Simulation summary

Ge, Al-N pair (Al_Ge–N_Ge), global-minimum configuration found for each charge state / HSE06 hybrid DFT (remark: it may have changed its form) / thermodynamic transition level 0/-2 above the valence band edge for -2% biaxial strain on (001), in the most stable defect orientation: 0.360 eV